Calculated properties

Crystal; Symmetry; Theory; Colour CIELAB (L*); Colour CIELAB (a*); Colour CIELAB (b*); Colour CIELAB (C*)
monoclinic TiNbSe4; P2/m; r²SCAN+rVV10; 63; 12; 9; 15
ScRuPdIn; F-43m; r2SCAN; 74; -3; 1; 3